CoGaB2O6 (R-3), neutral boron vacancy, 40-atom cell
functional: GGA-PBEsol
calculated E_gap (HOMO-LUMO): 0.273 eV

D022 TiAl3, antimony-on-titanium substitution, 11.1% Sb
functional: rMS-RPBEl
density of states within about 0.4 eV of the Fermi energy: 0.409 states/eV per atom

Co2Ge (P4/nmm)
functional: HSE
density of states within about 0.4 eV of the Fermi energy: 0.257 states/eV per atom
spin polarization near the Fermi level: 12.40 %
maximum site-projected spin moment: 2.073 μB

Nb4GeC2Sb (P-6m2)
functional: PET-OMAD-S (machine-learned potential)
B0: 176 GPa

CrNi2(001) surface (I4/mmm), 21.3 Å film
functional: MEAM (force field)
E_surf: 1.76 J m-2

Ti2Ta5 (I4/mmm), neutral tantalum vacancy (next to 13 Ta and 1 Ti), 35-atom cell
functional: r²SCAN
mean outward NN displacement Δr around the defect: -0.062 Å
largest displacement magnitude among host-lattice atoms: 0.275 Å

Sc5Si2Sb (Fmmm), titanium-on-scandium substitution (9-fold site), 1 in 20
functional: PBEsol+DMFT
largest screened d-shell local moment in the paramagnetic phase: 0.746 μB
largest equal-time local magnetic moment of any d shell: 1.785 μB

FeB4 (P63/mmc), Ga substituting for B (7-fold site), 1 in 32
functional: r²SCAN
density of states within about 0.4 eV of the Fermi energy: 0.235 states/eV per atom
spin polarization near the Fermi level: -16.01 %